Task: estimate the DFT (r2SCAN) result for cubic NbCo4Zn (F-43m).
Answer: fractional change in magnetic moment per fractional change in volume 1.64 and bulk modulus under hydrostatic loading 178 GPa

Task: estimate the r²SCAN+rVV10 result for hexagonal Ca6PtSb2 (P-62m).
Answer: fractional change in magnetic moment per fractional change in volume 0.63 and bulk modulus under hydrostatic loading 43.6 GPa